First-principles data

compound & symmetry & functional & result \\
\hline
C18H28F6O6Zn & P-1 & r²SCAN+rVV10 & me* (DOS) 11 mₑ; conduction-band effective DOS at 300 K 9.7e+20 cm⁻³; energy of the next conduction band above the lowest one 0.00 eV; effective mass (holes) 20 mₑ; valence band DOS mass 14 mₑ; effective density of states in the valence band at 300 K 1.2e+21 cm⁻³ \\
Zn2HfCl8 & C2/m & r²SCAN+rVV10 & me* (DOS) 11 mₑ; conduction-band effective DOS at 300 K 9.8e+20 cm⁻³; energy of the next conduction band above the lowest one 0.56 eV; effective mass (holes) 2.1 mₑ; valence band DOS mass 4.9 mₑ; effective density of states in the valence band at 300 K 2.7e+20 cm⁻³ \\
CoRh2TiO6 & R3 & r²SCAN+U & me* (DOS) 6.0 mₑ; conduction-band effective DOS at 300 K 3.7e+20 cm⁻³; gap to the next-higher conduction band in the same spin channel 0.21 eV; separation between Ec↑ and Ec↓ 0.03 eV; effective mass (holes) 3.4 mₑ; valence band DOS mass 3.3 mₑ \\
CeBr8 & C2/c & r²SCAN+rVV10 & me* (DOS) 33 mₑ; conduction-band effective DOS at 300 K 4.9e+21 cm⁻³; energy of the next conduction band above the lowest one 0.00 eV; effective mass (holes) 3.4 mₑ; valence band DOS mass 3.5 mₑ; effective density of states in the valence band at 300 K 1.7e+20 cm⁻³ \\
BaPdP & P21/c & r²SCAN+rVV10 & me* (DOS) 2.8 mₑ; conduction-band effective DOS at 300 K 1.2e+20 cm⁻³; energy of the next conduction band above the lowest one 0.00 eV; effective mass (holes) 0.23 mₑ; valence band DOS mass 0.91 mₑ; effective density of states in the valence band at 300 K 2.2e+19 cm⁻³ \\
Ag2Hf(BO3)2 & C2/m & r2SCAN & me* (DOS) 0.44 mₑ; conduction-band effective DOS at 300 K 7.2e+18 cm⁻³; energy of the next conduction band above the lowest one 2.74 eV; effective mass (holes) 2.3 mₑ; valence band DOS mass 4.0 mₑ; effective density of states in the valence band at 300 K 2e+20 cm⁻³ \\
SnGe2As4 & P-42m & r²SCAN+rVV10 & me* (DOS) 0.23 mₑ; conduction-band effective DOS at 300 K 2.7e+18 cm⁻³; energy of the next conduction band above the lowest one 0.33 eV; effective mass (holes) 0.35 mₑ; valence band DOS mass 1.3 mₑ; effective density of states in the valence band at 300 K 3.5e+19 cm⁻³ \\
Rb3KBr4 & Pm-3m & r²SCAN+rVV10 & me* (DOS) 0.38 mₑ; conduction-band effective DOS at 300 K 5.9e+18 cm⁻³; energy of the next conduction band above the lowest one 1.08 eV; effective mass (holes) 3.0 mₑ; valence band DOS mass 6.5 mₑ; effective density of states in the valence band at 300 K 4.2e+20 cm⁻³ \\
SrCu(SeO4)2 & P-1 & r2SCAN & me* (DOS) 22 mₑ; conduction-band effective DOS at 300 K 2.6e+21 cm⁻³; gap to the next-higher conduction band in the same spin channel 1.64 eV; effective mass (holes) 22 mₑ; valence band DOS mass 13 mₑ; effective density of states in the valence band at 300 K 1.1e+21 cm⁻³ \\
CaTiO3 & Cmcm & r2SCAN & me* (DOS) 1.7 mₑ; conduction-band effective DOS at 300 K 5.6e+19 cm⁻³; energy of the next conduction band above the lowest one 0.00 eV; effective mass (holes) 1.8 mₑ; valence band DOS mass 3.3 mₑ; effective density of states in the valence band at 300 K 1.5e+20 cm⁻³ \\
InBF4 & Pnma & r2SCAN & me* (DOS) 1.3 mₑ; conduction-band effective DOS at 300 K 3.6e+19 cm⁻³; energy of the next conduction band above the lowest one 0.00 eV; effective mass (holes) 8.2 mₑ; valence band DOS mass 14 mₑ; effective density of states in the valence band at 300 K 1.3e+21 cm⁻³ \\
C26H18Br2Cl2CuN4O6S2 & P-1 & r²SCAN+rVV10 & me* (DOS) 6.2 mₑ; conduction-band effective DOS at 300 K 3.8e+20 cm⁻³; gap to the next-higher conduction band in the same spin channel 0.57 eV; separation between Ec↑ and Ec↓ 0.64 eV; effective mass (holes) 4.7 mₑ; valence band DOS mass 5.6 mₑ \\
Fr2Cu2TiTe4 & C222 & r²SCAN+rVV10 & me* (DOS) 0.85 mₑ; conduction-band effective DOS at 300 K 2e+19 cm⁻³; energy of the next conduction band above the lowest one 0.32 eV; effective mass (holes) 1.2 mₑ; valence band DOS mass 1.2 mₑ; effective density of states in the valence band at 300 K 3.5e+19 cm⁻³ \\
Ag2MnPuO6 & R-3 & r2SCAN & me* (DOS) 4.3 mₑ; conduction-band effective DOS at 300 K 2.3e+20 cm⁻³; gap to the next-higher conduction band in the same spin channel 0.00 eV; separation between Ec↑ and Ec↓ 0.93 eV; effective mass (holes) 3.8 mₑ; valence band DOS mass 6.9 mₑ \\
C7H4BrNO3 & P21/c & r²SCAN+rVV10 & me* (DOS) 7.8 mₑ; conduction-band effective DOS at 300 K 5.5e+20 cm⁻³; energy of the next conduction band above the lowest one 0.00 eV; effective mass (holes) 18 mₑ; valence band DOS mass 21 mₑ; effective density of states in the valence band at 300 K 2.3e+21 cm⁻³ \\
CaH2Br2 & P-1 & r2SCAN & me* (DOS) 3.4 mₑ; conduction-band effective DOS at 300 K 1.6e+20 cm⁻³; energy of the next conduction band above the lowest one 0.04 eV; effective mass (holes) 2.3 mₑ; valence band DOS mass 5.5 mₑ; effective density of states in the valence band at 300 K 3.2e+20 cm⁻³ \\
Ca6HfS8 & Fm-3m & r2SCAN & me* (DOS) 1.5 mₑ; conduction-band effective DOS at 300 K 4.8e+19 cm⁻³; energy of the next conduction band above the lowest one 0.00 eV; effective mass (holes) 1.4 mₑ; valence band DOS mass 2.6 mₑ; effective density of states in the valence band at 300 K 1e+20 cm⁻³ \\
orthorhombic CuGeO3 & - & r²SCAN+rVV10 & me* (DOS) 9.9 mₑ; conduction-band effective DOS at 300 K 7.8e+20 cm⁻³; gap to the next-higher conduction band in the same spin channel 0.00 eV; effective mass (holes) 3.6 mₑ; valence band DOS mass 5.4 mₑ; effective density of states in the valence band at 300 K 3.1e+20 cm⁻³ \\
Y3SbO3 & C2/m & r2SCAN & me* (DOS) 6.5 mₑ; conduction-band effective DOS at 300 K 4.2e+20 cm⁻³; energy of the next conduction band above the lowest one 0.27 eV; effective mass (holes) 0.34 mₑ; valence band DOS mass 1.4 mₑ; effective density of states in the valence band at 300 K 4.3e+19 cm⁻³ \\
C20H28CuN10O8 & P-1 & r²SCAN+rVV10 & me* (DOS) 15 mₑ; conduction-band effective DOS at 300 K 1.5e+21 cm⁻³; gap to the next-higher conduction band in the same spin channel 1.56 eV; separation between Ec↑ and Ec↓ 1.57 eV; valence band DOS mass 15 mₑ; effective density of states in the valence band at 300 K 1.4e+21 cm⁻³ \\
rutile-type CaCl2 & - & r²SCAN+rVV10 & me* (DOS) 0.96 mₑ; conduction-band effective DOS at 300 K 2.3e+19 cm⁻³; energy of the next conduction band above the lowest one 0.22 eV; effective mass (holes) 2.2 mₑ; valence band DOS mass 2.1 mₑ; effective density of states in the valence band at 300 K 7.9e+19 cm⁻³ \\
MgAl2Te4 & I-4 & r²SCAN+rVV10 & me* (DOS) 1.3 mₑ; conduction-band effective DOS at 300 K 3.8e+19 cm⁻³; energy of the next conduction band above the lowest one 0.03 eV; effective mass (holes) 0.99 mₑ; valence band DOS mass 4.9 mₑ; effective density of states in the valence band at 300 K 2.7e+20 cm⁻³ \\
Mn6OF11 & Cm & r²SCAN+U & me* (DOS) 1.8 mₑ; conduction-band effective DOS at 300 K 6.1e+19 cm⁻³; gap to the next-higher conduction band in the same spin channel 3.78 eV; separation between Ec↑ and Ec↓ 2.56 eV; effective mass (holes) 5.3 mₑ; valence band DOS mass 4.6 mₑ \\
Rb3FeS3 & Cmce & r²SCAN+rVV10 & me* (DOS) 14 mₑ; conduction-band effective DOS at 300 K 1.3e+21 cm⁻³; gap to the next-higher conduction band in the same spin channel 0.00 eV; effective mass (holes) 9.5 mₑ; valence band DOS mass 5.9 mₑ; effective density of states in the valence band at 300 K 3.6e+20 cm⁻³ \\
C7H4O2ClF & P-1 & r²SCAN+rVV10 & me* (DOS) 4.9 mₑ; conduction-band effective DOS at 300 K 2.7e+20 cm⁻³; energy of the next conduction band above the lowest one 0.25 eV; effective mass (holes) 6.8 mₑ; valence band DOS mass 9.1 mₑ; effective density of states in the valence band at 300 K 6.9e+20 cm⁻³ \\
K8Sb2Te & Immm & r²SCAN+rVV10 & me* (DOS) 0.21 mₑ; conduction-band effective DOS at 300 K 2.3e+18 cm⁻³; energy of the next conduction band above the lowest one 0.90 eV; effective mass (holes) 3.2 mₑ; valence band DOS mass 5.3 mₑ; effective density of states in the valence band at 300 K 3.1e+20 cm⁻³ \\
RbKTcCl6 & P-31c & r²SCAN+rVV10 & me* (DOS) 11 mₑ; conduction-band effective DOS at 300 K 8.5e+20 cm⁻³; gap to the next-higher conduction band in the same spin channel 0.00 eV; effective mass (holes) 20 mₑ; valence band DOS mass 9.8 mₑ; effective density of states in the valence band at 300 K 7.7e+20 cm⁻³ \\
K2ZrO3 & Pnma & r2SCAN & me* (DOS) 0.54 mₑ; conduction-band effective DOS at 300 K 1e+19 cm⁻³; energy of the next conduction band above the lowest one 0.34 eV; effective mass (holes) 2.9 mₑ; valence band DOS mass 4.8 mₑ; effective density of states in the valence band at 300 K 2.7e+20 cm⁻³ \\
Na3Li3CoCl8 & R-3m & r²SCAN+U & me* (DOS) 19 mₑ; conduction-band effective DOS at 300 K 2.1e+21 cm⁻³; gap to the next-higher conduction band in the same spin channel 0.60 eV; effective mass (holes) 3.0 mₑ; valence band DOS mass 3.9 mₑ; effective density of states in the valence band at 300 K 1.9e+20 cm⁻³ \\
La3MoO7 & Cmcm & r²SCAN+U & me* (DOS) 1.2 mₑ; conduction-band effective DOS at 300 K 3.2e+19 cm⁻³; gap to the next-higher conduction band in the same spin channel 0.22 eV; effective mass (holes) 2.8 mₑ; valence band DOS mass 4.0 mₑ; effective density of states in the valence band at 300 K 2e+20 cm⁻³ \\
KLiCdH4 & P63 & r2SCAN & me* (DOS) 4.9 mₑ; conduction-band effective DOS at 300 K 2.7e+20 cm⁻³; energy of the next conduction band above the lowest one 0.42 eV; effective mass (holes) 2.1 mₑ; valence band DOS mass 4.5 mₑ; effective density of states in the valence band at 300 K 2.4e+20 cm⁻³ \\
UMo2O8 & Pban & r²SCAN+U & me* (DOS) 8.2 mₑ; conduction-band effective DOS at 300 K 5.9e+20 cm⁻³; gap to the next-higher conduction band in the same spin channel 0.00 eV; effective mass (holes) 2.5 mₑ; valence band DOS mass 8.3 mₑ; effective density of states in the valence band at 300 K 6e+20 cm⁻³ \\